First-principles data

| crystal | system | theory | remark | lasting energy change of the relaxed slab holding the Kr and whatever left it, at rest, relative to the untouched slab and the free projectile [eV] |
|---|---|---|---|---|
| F-Si(100)(2×1) with one Si-F bond on each dimer atom | one impact of a neutral 25 eV Kr atom, incident along the normal, on a line that passes 1.31 Å from Si 2.5 Å below the top and 0.63 Å from Si 3.9 Å below the top, slab at 0 K | PBEsol on r2SCAN geometries | not checked against measurements; one trajectory, not a mean | 5.56 |